Computed values

Q: What does r2SCAN meta-GGA give for PdRhIrS4 in Imma?
A: The electrons per atom (filled shells, Pd 4d) is 9.0, the band centre from the Fermi level (filled shells, Pd 4d) is -2.83 eV, the electrons per atom (filled shells, Rh 4d) is 7.9, the band centre from the Fermi level (filled shells, Rh 4d) is -2.87 eV, the electrons per atom (filled shells, Ir 5d) is 7.5 and the band centre from the Fermi level (filled shells, Ir 5d) is -3.23 eV.

Q: What does r2SCAN meta-GGA give for strontium orthogermanate (Sr2GeO4) in Fddd?
A: The shear modulus is 31.2 GPa, the Young's modulus is 83.5 GPa, the Poisson ratio is 0.34, the density is 4.61 g/cm³, the hydrostatic bulk modulus is 85.2 GPa and the universal anisotropy index is 1.5.

Q: What does r²SCAN+rVV10 give for Cd2 I6 Mg1 in C2/m?
A: The electrons per atom (filled shells, Cd 4d) is 10, the band centre from the valence band top (filled shells, Cd 4d) is -7.75 eV, the electrons per atom (filled shells, I 5p) is 5.6 and the band centre from the valence band top (filled shells, I 5p) is -1.54 eV.

Q: What does r²SCAN shifted to the HSE06 gap give for Ce1 Na2 S4 Sr1 in P2/m?
A: The refractive index at long wavelengths is 2.24, the electronic permittivity is 5.02, the refractive index at 589 nm is 2.47, the birefringence at long wavelengths is 0.204, the birefringence at 589 nm is 0.305 and the onset of direct absorption at 1 per μm is 2.39 eV.

Q: What does r2SCAN meta-GGA give for H1 In1 Li2 O8 P2 in P2_1?
A: The mean electron mass is 0.61 m_e.

Task: estimate the r²SCAN+U result for O6 Sc1 Ti1 V2 in R3.
Answer: distance to the next valence band of its spin 0.00 eV

Task: estimate the r2SCAN meta-GGA result for CaMgSi2P4 in I-4.
Answer: electron mass (in the ab plane) 0.59 m_e and electron mass (along c) 0.72 m_e

Q: What does r²SCAN+U give for LiCoGeO4 in Imma?
A: The mean Bader basin volume (Li) is 3.0 Å³, the mean Bader basin volume (Co) is 7.3 Å³, the mean Bader basin volume (Ge) is 6.2 Å³ and the mean Bader basin volume (O) is 12.2 Å³.

Q: What does r2SCAN meta-GGA give for Ga1 K2 Li3 O4 in P2_1/c?
A: The energy above hull is 0.0 meV/atom, the cohesive energy is 4.02 eV/atom and the density is 3.16 g/cm³.

Q: What does r2SCAN meta-GGA give for HfZr4Zn in P4/mmm?
A: The calculated band gap with spin-orbit coupling is 0.00 eV.

Q: What does r²SCAN shifted to the HSE06 gap give for Cu1 La1 Mg1 P2 in P3m1?
A: The refractive index at long wavelengths is 3.35, the electronic permittivity is 11.2, the refractive index at 589 nm is 4.74, the birefringence at long wavelengths is 0.047, the birefringence at 589 nm is 0.665 and the onset of direct absorption at 1 per μm is 1.83 eV.

Task: estimate the r2SCAN meta-GGA result for Ca1 Li1 Sn1 in P-6m2.
Answer: nearest neighbours (Li–Sn) 2.83 Å, nearest neighbours (Li–Ca) 3.19 Å and nearest neighbours (Ca–Sn) 3.24 Å